At the DFT-r2SCAN level, Ca2SiO4 in P2_1/m shows an average Bader charge of Ca of 1.61 e, an average Bader charge of Si of 3.29 e and an average Bader charge of O of -1.63 e.
At the r²SCAN+rVV10 level, Cu(O2)F in C2221 shows an average Bader charge of Cu of 1.31 e, an average Bader charge of O of -0.31 e and an average Bader charge of F of -0.69 e.
At the DFT-r2SCAN level, MgCu4ZnGa2 in P4/mmm shows an average Bader charge of Mg of 1.60 e, an average Bader charge of Cu of -0.41 e, an average Bader charge of Zn of 0.27 e and an average Bader charge of Ga of -0.12 e.
At the DFT-r2SCAN level, Ag3Zn4Al4 in P-1 shows an average Bader charge of Ag of -0.74 e, an average Bader charge of Zn of -0.16 e and an average Bader charge of Al of 0.71 e.
At the DFT-r2SCAN level, Nb4W3Mn in P4/mmm shows an average Bader charge of Nb of 0.64 e, an average Bader charge of W of -0.72 e and an average Bader charge of Mn of -0.42 e.
At the DFT-r2SCAN level, Sr2Ir4ZnGa3 in P-4m2 shows an average Bader charge of Sr of 1.42 e, an average Bader charge of Ir of -1.15 e, an average Bader charge of Zn of 0.34 e and an average Bader charge of Ga of 0.47 e.
At the DFT-r2SCAN level, YSc12Zr5 in C2/m shows an average Bader charge of Y of 0.79 e, an average Bader charge of Sc of 0.53 e and an average Bader charge of Zr of -1.40 e.
According to r²SCAN+rVV10, NH4CH2NS2 in Pca2_1 has an average Bader charge of C of 0.20 e, an average Bader charge of H of 0.47 e, an average Bader charge of N of -1.23 e and an average Bader charge of S of -0.27 e.
At the DFT-r2SCAN level, Ta4Co2C in Fd-3m shows an average Bader charge of Ta of 1.00 e, an average Bader charge of Co of -0.94 e and an average Bader charge of C of -2.10 e.
At the r²SCAN+rVV10 level, C24H18BrCo2KO8 in P-1 shows an average Bader charge of K of 0.91 e, an average Bader charge of Co of 0.80 e, an average Bader charge of H of 0.20 e, an average Bader charge of C of 0.20 e, an average Bader charge of O of -1.25 e and an average Bader charge of Br of -0.78 e.
According to DFT-r2SCAN, Zr2NiGa8 in P4/mmm has an average Bader charge of Zr of 1.33 e, an average Bader charge of Ni of -0.56 e and an average Bader charge of Ga of -0.26 e.
At the DFT-r2SCAN level, MgPd2In2 in P-3m1 shows an average Bader charge of Mg of 1.58 e, an average Bader charge of Pd of -1.15 e and an average Bader charge of In of 0.36 e.
At the DFT-r2SCAN level, Ba3Pt4In2 in C2/m shows an average Bader charge of Ba of 1.27 e, an average Bader charge of Pt of -1.18 e and an average Bader charge of In of 0.45 e.
At the DFT-r2SCAN level, AgTaS3 in Pnma shows an average Bader charge of Ag of 0.43 e, an average Bader charge of Ta of 2.14 e and an average Bader charge of S of -0.86 e.
At the DFT-r2SCAN level, Fr2NaAl3F12 in R-3m shows an average Bader charge of Fr of 0.96 e, an average Bader charge of Na of 0.91 e, an average Bader charge of Al of 2.64 e and an average Bader charge of F of -0.90 e.
According to DFT-r2SCAN, MgRh2RuO6 in R3 has an average Bader charge of Mg of 1.76 e, an average Bader charge of Rh of 1.37 e, an average Bader charge of Ru of 1.83 e and an average Bader charge of O of -1.06 e.
At the DFT-r2SCAN level, SrCuGaAl in R3m shows an average Bader charge of Sr of 1.34 e, an average Bader charge of Cu of -1.35 e, an average Bader charge of Ga of -0.91 e and an average Bader charge of Al of 0.92 e.
At the r²SCAN+rVV10 level, C26H34N4 in P-1 shows an average Bader charge of C of 0.15 e, an average Bader charge of H of 0.02 e and an average Bader charge of N of -1.08 e.
According to DFT-r2SCAN, AgPdCl2F4 in P-1 has an average Bader charge of Ag of 1.12 e, an average Bader charge of Pd of 1.61 e, an average Bader charge of Cl of -0.21 e and an average Bader charge of F of -0.58 e.
At the r²SCAN+rVV10 level, B5H11 in P21/c shows an average Bader charge of B of 1.33 e and an average Bader charge of H of -0.61 e.
At the DFT-r2SCAN level, YZrRhCu in F-43m shows an average Bader charge of Y of 1.59 e, an average Bader charge of Zr of 1.41 e, an average Bader charge of Rh of -1.96 e and an average Bader charge of Cu of -1.05 e.
At the DFT-r2SCAN level, Sc3IrPd2 in Cmmm shows an average Bader charge of Sc of 1.61 e, an average Bader charge of Ir of -1.98 e and an average Bader charge of Pd of -1.43 e.
At the DFT-r2SCAN level, ZrTaRh2 in Amm2 shows an average Bader charge of Zr of 1.63 e, an average Bader charge of Ta of 1.27 e and an average Bader charge of Rh of -1.45 e.
According to r²SCAN+rVV10, Y5CTe5 in C2/m has an average Bader charge of Y of 1.78 e, an average Bader charge of C of -2.33 e and an average Bader charge of Te of -1.32 e.
According to r²SCAN+rVV10, RbLa2CuSe3S in Cmcm has an average Bader charge of Rb of 0.81 e, an average Bader charge of La of 1.83 e, an average Bader charge of Cu of 0.39 e, an average Bader charge of Se of -1.23 e and an average Bader charge of S of -1.18 e.
At the DFT-r2SCAN level, CeRhSi2 in Cmcm shows an average Bader charge of Ce of 1.54 e, an average Bader charge of Rh of -1.45 e and an average Bader charge of Si of -0.04 e.
According to r²SCAN+U, Sr2MnGaO5 in Ima2 has an average Bader charge of Sr of 1.61 e, an average Bader charge of Mn of 1.81 e, an average Bader charge of Ga of 1.85 e and an average Bader charge of O of -1.37 e.
At the DFT-r2SCAN level, Cr2SeS2 in Immm shows an average Bader charge of Cr of 1.37 e, an average Bader charge of Se of -0.94 e and an average Bader charge of S of -0.90 e.
At the DFT-r2SCAN level, CmFe2AsN in Cmcm shows an average Bader charge of Cm of 1.66 e, an average Bader charge of Fe of 0.52 e, an average Bader charge of As of -1.07 e and an average Bader charge of N of -1.63 e.
According to DFT-r2SCAN, pyrite-type PtO2 has an average Bader charge of Pt of 1.72 e and an average Bader charge of O of -0.86 e.
At the DFT-r2SCAN level, double perovskite Sr2YRuO6 shows an average Bader charge of Sr of 1.62 e, an average Bader charge of Y of 2.19 e, an average Bader charge of Ru of 2.15 e and an average Bader charge of O of -1.26 e.
According to r²SCAN+rVV10, Ra4PbSe5 in I4 has an average Bader charge of Ra of 1.47 e, an average Bader charge of Pb of 0.91 e and an average Bader charge of Se of -1.36 e.